First-principles data

According to r2SCAN+U, Sr₃CoScO₆ in No. 167 (at 300 kelvin) has a force from third-order IFCs as % of that from second-order IFCs at classical thermal displacements of 13, a 4ph percentage of the scattering rate of heat-carrying modes of 4 and a percentage contribution of tunneling to thermal conductivity of 6.